When HfTiNS in R3m is calculated with r2SCAN, the N(E) within ~0.2 eV of E_F is 0.619 states/eV per atom, the ⟨v_F⟩ is 4.051 10⁵ m/s, the intraband plasma frequency ω_p (isotropic average) is 4.950 eV, the in-plane Drude plasma frequency is 4.868 eV, the c-axis unscreened plasma energy is 5.111 eV and the product of resistivity and electron mean free path, averaged over directions is 9.537 10⁻¹⁶ Ω m².
When LaTaNbPt2 in I-4m2 is calculated with M11-L, the N(E) within ~0.2 eV of E_F is 1.178 states/eV per atom.
We ran r²SCAN+SOC on Sc2CSb in P6_3/mmc and found that its N(E) within ~0.2 eV of E_F is 0.286 states/eV per atom.
When Ba2CuAg in R3m is calculated with r²SCAN+SOC, the N(E) within ~0.2 eV of E_F is 0.685 states/eV per atom and the ⟨v_F⟩ is 3.644 10⁵ m/s.
We ran r²SCAN+rVV10 on TaVCSe2 in P3m1 and found that its N(E) within ~0.2 eV of E_F is 0.227 states/eV per atom.
We ran HSE06 on Ti2SiSb3 in P-4m2 and found that its N(E) within ~0.2 eV of E_F is 0.292 states/eV per atom.
We ran HSE12s on Rh2PdZn3 in P4/mmm and found that its N(E) within ~0.2 eV of E_F is 0.291 states/eV per atom.
When Ti4CuC2Sb in P-6m2 is calculated with HSE06, the N(E) within ~0.2 eV of E_F is 0.534 states/eV per atom.
When MnCo3Ga4 in P4/mmm (+3% uniaxial strain along [001]) is calculated with HSE06, the N(E) within ~0.2 eV of E_F is 0.296 states/eV per atom, the spin polarization ratio near the Fermi energy is -27.21 %, the highest spin moment of any atom is 4.267 μ_B, the strain energy E_s is 0.083 meV per atom and the longitudinal stress in uniaxial tension (+) or compression (−) is 0.434 GPa.
We ran rVV10 on BiGa3S2Te4 in R3m and found that its N(E) within ~0.2 eV of E_F is 0.384 states/eV per atom.
When hR24-WB3 in R-3m is calculated with vdW-DF3-opt2, the N(E) within ~0.2 eV of E_F is 0.103 states/eV per atom.
We ran HISS+SOC on NbRuRhAl in P4mm and found that its N(E) within ~0.2 eV of E_F is 0.427 states/eV per atom and its ⟨v_F⟩ is 5.224 10⁵ m/s.
When AuAgPb4 in P4/mmm is calculated with PBEsol, the N(E) within ~0.2 eV of E_F is 0.604 states/eV per atom.
We ran WC on VNiIrPt in Pmmm and found that its N(E) within ~0.2 eV of E_F is 1.053 states/eV per atom, its ⟨v_F⟩ is 2.320 10⁵ m/s, its spin polarization ratio near the Fermi energy is 34.69 % and its highest spin moment of any atom is 0.434 μ_B.
When ZnRh3 in I4/mmm is calculated with optPBE-vdW, the N(E) within ~0.2 eV of E_F is 0.781 states/eV per atom and the ⟨v_F⟩ is 3.189 10⁵ m/s.
We ran r2SCAN on Sc4Ga2N in I4/mmm and found that its N(E) within ~0.2 eV of E_F is 0.520 states/eV per atom.